Calculated properties

unpassivated clean AlSb(110) surface, neutral As atom on Sb's site, in-plane supercell area 1.61 nm² / r2SCAN+rVV10 / mean length of the As atom's bonds to the host (in the top atomic layer) 2.45 Å / mean length of the As atom's bonds to the host (in the second atomic layer) 2.50 Å / mean length of the As atom's bonds to the host (in the third atomic layer) 2.52 Å / mean length of the As atom's bonds to the host (in the fourth atomic layer) 2.50 Å / mean length of the As atom's bonds to the host (in the sixth atomic layer) 2.50 Å